Computed values

r²SCAN+U run on orthorhombic MnRb2O4 (space group Pnma) finished: VB effective density of states at 300 K = 2e+20 cm⁻³, separation of the two highest valence bands in the VBM spin channel = 0.00 eV, ΔE to VB top of opposite spin = 1.57 eV
r²SCAN run on tetragonal GaY2 (space group I4/mcm) finished: dNN(Y–Ga) = 3.09 Å
r²SCAN run on tetragonal ZnPd4Sr2Ge3 (space group P-4m2) finished: Sr-site Vzz = -0.93 ×10²¹ V/m², η of the EFG at Sr = 0.02, Sr quadrupolar coupling magnitude = 6.83 MHz, highest Sr NQR frequency = 1.14 MHz, Zn-site Vzz = 3.35 ×10²¹ V/m², η of the EFG at Zn = 0.00
r²SCAN+U run on RaGdMn2O5 (space group P4/mmm) finished: daylight transmittance of a 10 nm film = 93 %, spectral extent of optical hyperbolicity = 1.03 eV, average imaginary part of the interband relative permittivity (800–2500 nm) = 0.07